First-principles data

Q: What does HSE06 give for orthorhombic CaSn$_{2}$Te$_{3}$ (space group Immm, #71) (remark: doubtful: it includes the strain energy of another functional's geometry)?
A: The heat of formation is -0.77 eV/atom.

Task: estimate the r2SCAN result for monoclinic Ag$_{2}$Se$_{3}$Si (space group P2$_{1}$/c, #14).
Answer: heat of formation -0.33 eV/atom

Task: estimate the PET-OMAD-S (machine-learned potential) result for Be2SnPbAs4 (space group I-4).
Answer: heat of formation -0.08 eV/atom

Q: What does PET-OMat-S (machine-learned potential) give for Y3Rh2PtIn3 (space group P-62m)?
A: The heat of formation is -0.82 eV/atom.